Calculated properties

Crystal	Functional	Remark	Vacancy-mediated migration barrier of substitutional S on Cu sites, as an S–vacancy pair [eV]
S diffusion in bulk Cu	DFT-r2SCAN	this method missed its lab check	0.74